{"compound": "tetragonal TiBaO₃", "space_group": "#99", "system": "interstitial palladium atom (Pdᵢ), atoms exchanged with reservoirs of the pure elements", "method": "r2SCAN with HSE06 band edges", "remark": "the perfect host is probably unstable at 0 K; a lower state may be missing; not checked against measurements", "formation energy (EF = Eg/2) [eV]": 2.95, "thermodynamically stable charge state at EF = E_VBM + Eg/2 [e]": 2}
{"compound": "Mg", "space_group": "#194", "system": "(01-12) facet, 16.9 Å slab model cut between planes separated by 0.63 Å, positions optimized in a (1×1) cell, magnesium site 1.75 Å deeper than the outermost atom", "method": "DFT (r2SCAN)", "atomic displacement along the outward surface normal from the bulk-truncated position [Å]": 0.05, "in-plane shift Δr∥ from the bulk lattice site [Å]": 0.03, "shortest Mg-Mg interatomic distance [Å]": 3.121}
{"compound": "4H-SiC", "system": "complex formed by phosphorus substituting for carbon and an interstitial oxygen atom (P(C)–Oᵢ), 4H polytype, charge 0, spin 1/2, on the quasi-cubic site of C, about C1 symmetry, nucleus: C with 4 Si at 1.86 to 1.90 Å, 5.4 Å from the atom with the most spin", "method": "DD-PBE0 on HSE06 geometries", "remark": "this charge is never the stable one; probably depends on the cell's size; sensitive to the k-mesh; rough, as it's sensitive to the k-mesh", "isotropic HFCC for ¹³C [MHz]": 40.5, "dipolar ¹³C hyperfine coupling constant T (A∥ = a_iso + 2T) [MHz]": 0.81}
{"compound": "O vacancy in amorphous In-Ga-Sn-Zn oxide (In:Ga:Sn:Zn = 2:1:1:2)", "system": "averaged over sites, EF = CBM, ½O₂ reference", "method": "hybrid DFT (HSE06)", "remark": "a learned potential made the glass; not checked against measurements; some of its traps are shallow in r2SCAN, and may ionise in a larger cell", "formation energy in charge state 0 [eV]": 3.47}
{"compound": "Sb_W substitutional defect in amorphous Ta₄₀W₃₅Si₂₅", "system": "site average", "method": "PBEsol on r2SCAN geometries", "remark": "not checked against measurements; a learned potential made the glass; some hops end in hardly any well; only 1 site gave a value; sites were chosen for an easy hop of the host's atom", "Em into a neighbouring V_W [eV]": 0.89, "difference in vacancy-mediated diffusion activation energy from W self-diffusion, taken as barrier difference less vacancy binding energy [eV]": -2.11}
{"compound": "bare monoclinic ZrO2(-111)", "system": "ordered monolayer of the alcohol C8H18O (R-OH → RO* + H*, R = octyl, H* on a surface anion), 4.51 molecules per nm², 2 per cell", "method": "BEEF-vdW on rev-vdW-DF2 geometries", "remark": "not checked against measurements; protons moved, so the layer isn't quite the equation's product", "per-molecule reaction energy ΔEr (from the uncoated surface and gaseous reactant, ΔEr < 0 favorable) [eV]": -1.26}
{"compound": "amorphous In-Ga-O with In:Ga = 1:1", "system": "In atom (bonded to 6 O; to 5 O without the defect; 3.09 Å from the defect) at interstitial H (charge -1; as H on metal; nearest metals Ga at 1.7 Å, In at 1.8 Å, Ga at 2.7 Å, In at 3.1 Å and Ga at 3.3 Å)", "method": "LAK on r2SCAN geometries", "remark": "such values missed their lab check, which had only other elements; a learned potential made the glass; usually not the lowest form at this charge; includes a lasting rearrangement of the glass", "C_Q(¹¹⁵In) [MHz]": -138}
{"compound": "SiO₂ on strained Si₀.₇₅Ge₀.₂₅(110) lattice-matched in plane to Si", "system": "Si dangling bond (backed by three Si, a centre of the Pb family) with N in place of the Si (charge 0; 1.2 Å into the Si0.75Ge0.25 from the interface; nearest its centre are N at 0.0 Å, Si at 1.8 Å and Si at 1.8 Å) in a stack", "method": "PBEsol on HSE06 geometries", "remark": "atoms' shifts narrowly missed their lab check; one small model of the interface", "initial-state Ge 2p XPS shift produced by the defect at a single atomic site 3.7 Å from its center [eV]": 0.04, "defect-induced ΔEB(Si 2p) (initial state, averaged over 2 atoms 3.8 Å from the defect center) [eV]": 0.26, "initial-state O 1s XPS shift produced by the defect at a single atomic site 3.9 Å from its center [eV]": -0.04, "defect-induced O 1s core-level binding energy shift (initial-state approximation, single atom at 4.0 Å from the defect centre, lower-valued of 2 groups there) [eV]": -0.28, "defect-induced O 1s XPS binding energy shift in the initial-state approximation for the one atom of the higher-valued of 2 types located 4.0 Å from the center of the defect [eV]": -0.01, "initial-state Si 2p XPS shift produced by the defect at a single atomic site 4.1 Å from its center [eV]": -0.01}
{"compound": "fluorinated m-HfO₂(-111) with 18.3 F/nm²", "system": "reaction Hf(hfac)3* + F* + Hhfac(g) → Hf(hfac)4* + HF(g) at a top Hf atom (originally bonded to 6 F; already out on the surface, 6.3 Å from its lattice site), after surface restructuring, in a cell of 1.31 nm²", "method": "r2SCAN+rVV10", "remark": "not checked against measurements; crowded by its periodic images; the surface has many rebuilt forms, and lower ones may exist; the surface is metastable, as it has a lower form", "ligand uptake energy (negative = exothermic) [eV]": 0.17}
{"compound": "4H-SiC(1-100) with an overlayer of SiO₂", "system": "added C atom (bonded to 3 C at 1.47 to 1.51 Å; 0.9 Å into the 4H-SiC from the interface) at interstitial C (charge +1; spin moment 1 μB; 0.9 Å into the 4H-SiC from the interface) in a stack", "method": "hybrid DFT (HSE06)", "remark": "one small model of the interface; includes a wider rearrangement of the stack; atoms move off their sites", "IAO atomic charge of carbon in the electronic ground state [e]": 0.19}
{"compound": "cubic BN (F-43m) with Ge on 1.56% of the N sites (1.3×10²¹ cm⁻³)", "system": "periodic array of neutral dopants, at the undoped r2SCAN lattice, site symmetry 3m, no spin-orbit coupling", "method": "LAK on r2SCAN geometries", "remark": "not checked against measurements; another form is close in energy, and other methods may prefer it", "calculated second-lowest minority-spin in-gap impurity band, mean energy above the VBM [eV]": 3.02, "calculated onset of the second-lowest minority-spin impurity band within the bandgap above E_VBM [eV]": 2.78, "calculated top of the second-lowest minority-spin impurity band in the band gap, measured from the valence-band maximum [eV]": 3.25, "occupancy of the second-lowest minority-spin band of impurity states in the forbidden gap [%]": 0.0, "Ge character of the second-lowest minority-spin in-gap impurity band [%]": 36, "proportion of the second-lowest in-gap impurity band localised on the neighbours of Ge (minority spin) [%]": 30}
{"compound": "amorphous In-Ga oxide (In:Ga = 2:1)", "system": "In atom (bonded to 6 O; 3.35 Å from the defect) at an O vacancy (charge 0; the missing O was bonded to 3 In; nearest metals In at 1.7 Å, In at 2.0 Å, In at 2.2 Å, In at 3.2 Å and In at 3.3 Å)", "method": "LAK on r2SCAN geometries", "remark": "such values missed their lab check, which had only other elements; a learned potential made the glass", "C_Q(¹¹⁵In) [MHz]": 215}
{"compound": "SiO₂ glass of ordinary density modelled by the bond-switching method", "system": "one Cl2 molecule, static geometry at the minimum-energy site of one simulation cell, centre 2.88 Å from the closest atom of the guest-free glass, closest contact Cl···O = 3.10 Å", "method": "r2SCAN+rVV10", "remark": "the glass is a bond-switching model", "maximum guest harmonic frequency in the frozen-host approximation [cm⁻¹]": 550, "2nd highest harmonic frequency of the guest (host atoms fixed) [cm⁻¹]": 130, "harmonic wavenumber ν̃ of the 3rd highest guest mode in a rigid glass matrix [cm⁻¹]": 100, "4th highest harmonic normal-mode frequency of the gas species with the glass network fixed [cm⁻¹]": 60, "5th highest harmonic normal-mode frequency of the gas species with the glass network fixed [cm⁻¹]": 60, "6th highest harmonic normal-mode frequency of the gas species with the glass network fixed [cm⁻¹]": 40}
{"compound": "the aqueous conversion of [Hf(H3SiO4)2(OH)3(H2O)]⁻ (octahedral, singlet, ligand bound by 2 O, protonated at O ×6) to [Hf(H3SiO4)2(OH)3]⁻ (trigonal bipyramidal, singlet, ligand bound by 2 O, protonated at O ×6)", "system": "balanced by liquid water; ligand, in any protonation state: silicate", "method": "r2SCAN-D4/SMD//B3LYP-D4 with no outer waters", "remark": "not checked against measurements", "ΔG° at 25 °C [kJ mol⁻¹]": 19.6}
{"compound": "the aqueous cleavage of the Ge-H bond of GeH2(GeH3)-H (a cluster model of germanium) by OH⁻ with N(CH3)4⁺", "system": "3 further explicit waters, etchant at 1 mol/L, its parts already together, direct path with no adduct", "method": "LC-ωPBE-D3(BJ)/SMD//B3LYP-D4", "remark": "this method missed its lab check", "Gibbs energy change ΔG for forming the prereaction complex from the separated reactants at 25 °C [kJ mol⁻¹]": 22.8, "relative free energy of the post-cleavage intermediate carrying a new group on its center (25 °C, sum of isolated reactants set to zero) [kJ mol⁻¹]": 114.5, "product-complex free energy at 25 °C, referenced to the free reactants [kJ mol⁻¹]": 15.8}
{"compound": "RuAl", "space_group": "Pm-3m", "system": "Ir on Al's site", "method": "optB86b-vdW on r2SCAN geometries", "remark": "not checked against measurements", "heat of solution of iridium (references: bulk Ir and bulk Al) [eV]": 2.13}
{"compound": "intermediate of the gas-phase ligand exchange Zr(N(CH3)2)4 + AlH3 → ZrH(N(CH3)2)3 + AlH2(N(CH3)2)", "system": "singlet state, after bond formation but before bond cleavage", "method": "ωB97X-D3(BJ)", "entropy relative to the separated reactants at 298 K and 1 bar [J/(mol K)]": -173.7, "length of the additional Zr-Al bond between the two reactants [Å]": 3.01, "Mayer bond order of the extra zirconium–aluminum bond connecting the two reactant fragments": 0.22, "Hirshfeld fragment charge (first reactant) [e]": 0.18}
{"compound": "F adsorbed on clean cubic TaN(100), coverage 5.2 nm⁻²", "system": "reaction F(g) → F(surface), 0.77 nm² surface cell", "method": "rev-vdW-DF2//r2SCAN+rVV10", "remark": "not checked against measurements; r2SCAN+rVV10's magnetism here may be an artefact; the starting surface has a lower form", "coverage-averaged reaction energy, 0 → this coverage [eV]": -5.71}
{"compound": "Al₃Zr", "space_group": "#139", "system": "D0₂₃ type, shear strain on (001) along [110], other five stress components kept at zero", "method": "DFT (r2SCAN)", "τ_true at shear strain γ = 1.4% [GPa]": 1.30, "τ_true at shear strain γ = 3.5% [GPa]": 3.22, "τ_true at shear strain γ = 7% [GPa]": 6.28, "τ_true at shear strain γ = 10.5% [GPa]": 8.98, "τ_true at shear strain γ = 14% [GPa]": 11.3, "τ_true at shear strain γ = 17.5% [GPa]": 13.1}
{"compound": "hydroxylated m-HfO₂(-111) slab with 2.3 singly coordinated and 2.3 bridge-bonded OH groups per nm² of surface", "system": "O atom (in C5H13O2Si; bonded to C and Si, and to Hf of the surface; one of 2 alike) of the adsorbed product of the step O-H* + Si(nPr)(OMe)3 → O-Si(nPr)(OMe)2* + MeOH, adsorbate coverage of 0.76 per nm²", "method": "r2SCAN ΔSCF on r2SCAN+rVV10 geometries", "remark": "not checked against measurements; the product may have lower forms", "core-level O 1s binding-energy shift (relative to O bonded to C and Si in gaseous Si(nPr)(OMe)3) [eV]": -0.45}
{"compound": "H₂* → 2 H* on O-precovered Rh(211) (7.5 O/nm²)", "system": "surface cell area 1.07 nm²", "method": "harmonic transition-state theory on RPBE//rev-vdW-DF2", "remark": "any barrier to entering the layer is left out", "log10 of the reactive sticking probability at 300 °C, assuming no blocking by the layer": -1.5}
{"compound": "the reaction CH3CH2CHC* → CH3CHCHC* + H* on Al/Cu-terminated η2-CuAl(001) (axes b < c < a)", "method": "harmonic transition-state theory on r2SCAN+rVV10//rev-vdW-DF2", "remark": "the same calculation in rev-vdW-DF2 missed its lab check on barriers", "log10 of the forward rate constant in s⁻¹ at 200 °C": 1.1, "log10 of the forward rate constant in s⁻¹ at 300 °C": 3.1, "log10 of the forward rate constant in s⁻¹ at 400 °C": 4.5, "log10 of the reverse rate coefficient in s⁻¹ per surface site at 300 °C, for unit coverages of the reacting species": 4.2}
{"compound": "zircon (ZrSiO₄)", "system": "yttrium substituting for silicon (YSi)", "method": "hybrid DFT (HSE06)", "remark": "this charge state isn't settled", "r_min(Y–O), charge state q = +1 [Å]": 2.01, "off-center distance of the Y dopant, charge state +1 [Å]": 0.66}
{"compound": "Ni adatom at a close-packed Pt(100) step", "method": "r2SCAN+rVV10", "nearest-neighbor Pt distance at the step foot [Å]": 2.45, "qB at the foot of the step [e]": 0.54, "absolute value of the Hirshfeld magnetic moment at the step's foot [μB]": 1.33}
{"compound": "unsupported (100) nanosheet of 6 cation layers taken from the Pbcn polymorph of GeO₂ (isostructural with α-PbO₂)", "system": "H₂O adsorbed on both surfaces at 1 per 25 Å² each, indexed to lattice parameters 4.3, 5.3 and 4.8 Å", "method": "r2SCAN+rVV10", "remark": "not checked against measurements", "mean metal–ligand bond distance ⟨d⟩ in metal layer 1 numbered from the surface and averaged over the two faces [Å]": 1.857, "mean metal–ligand bond distance ⟨d⟩ in metal layer 2 numbered from the surface and averaged over the two faces [Å]": 1.885, "mean metal–ligand bond distance ⟨d⟩ in metal layer 3 numbered from the surface and averaged over the two faces [Å]": 1.891}
{"compound": "the gas-phase protolysis NbBr5 + (CH3)3CNH2 → Nb((CH3)3CNH)Br4 + HBr", "method": "PBE0-D3(BJ)//ωB97X-D3(BJ)", "remark": "the same calculation in ωB97M-V missed its lab check on transition metals' reaction enthalpies", "enthalpy change of the reaction at 298 K [kJ mol⁻¹]": 10.0}
{"compound": "fluorinated (111)-oriented slab of bixbyite Y₂O₃ with 3.1 × 10¹⁴ fluorine atoms per cm²", "system": "reaction Y* + 3 F* + 3 SiI4(g) → Y vacancy + YI3(g) + 3 SiFI3(g) at a top Y atom (originally bonded to 3 O and 3 F), 1.94 nm² surface cell", "method": "RPBE//r2SCAN+rVV10", "remark": "r2SCAN+rVV10 missed its lab check on which materials etch", "total reaction energy per atom removed [eV]": 5.13}
{"compound": "Ti_Ta substitutional defect in amorphous Ir₄₅Ta₅₅", "system": "site average", "method": "PBEsol on r2SCAN geometries", "remark": "not checked against measurements; a learned potential made the glass; only 2 sites gave a value; sites were chosen for an easy hop of the host's atom", "binding energy with an adjacent tantalum vacancy, positive when binding is favorable [eV]": -0.06, "Em into a neighbouring V_Ta [eV]": 0.25}
{"compound": "(30-31)/[1-210] symmetric tilt GB in hcp Ru", "system": "tensile test perpendicular to the GB plane at 0 K with fixed in-plane lattice parameters, 60-site bicrystal 2.7 Å wide at its narrowest, GBs 12 Å apart, E_cut = 450 eV", "method": "RPBE", "remark": "not checked against measurements; a lower structure of the boundary may exist; the cell's two boundaries interact; usually a few % past an instability", "highest normal stress reached in ideal tensile deformation [GPa]": 26.6}
{"compound": "formation of SiH₂CH₃* and H* from SiH₃CH₃* on the Co/Si-terminated CoSi(100) slab with CH₂CHCH₂ preadsorbed at a surface density of 3.4 nm⁻²", "system": "surface cell area 1.17 nm²", "method": "harmonic transition-state theory on rev-vdW-DF2", "remark": "this method missed its lab check on clean surfaces' barriers; the barrier may be too high, as the path starts above the reactants' lowest state; the layer rearranges into a higher form than its reference, and a lower one may exist", "log10 of the reactive sticking probability at 300 °C, assuming no blocking by the layer": -0.7}
{"compound": "wurtzite GaN", "space_group": "P63mc", "system": "Li on Ga's site next to Si on Ga's site, charge 0, spin 1/2, about Cs symmetry, nucleus: Si with 4 N at 1.73 to 1.79 Å, part of the defect, 5.13 Å from the atom with the most spin", "method": "r2SCAN on HSE06 geometries", "remark": "the isotropic part lacks core polarization", "²⁹Si a_iso [MHz]": -0.11, "²⁹Si anisotropic HFCC A_aniso (A∥ = A_iso + 2A_aniso) [MHz]": -0.16}
{"compound": "rhombohedral LaAlO3", "space_group": "R-3c", "system": "N on O's site next to a vacancy of La, in its lowest form at each charge", "method": "DFT (r2SCAN)", "remark": "rough, as the host's stress is far from linear; the supercell may bias an open shell's anisotropy; not checked against measurements", "∂E^f/∂ε_biax, (001) plane, tensile ε > 0, q = -3, EF = VBM [meV/%]": 5, "rate of change of the formation energy with uniaxial-stress tensile strain along [100], q = -3, Fermi energy at the valence band edge, lowest value over orientations [meV/%]": -40, "formation energy change per unit tensile strain under [100] uniaxial stress, highest value over orientations, q = -3, EF at the valence band maximum [meV/%]": 22}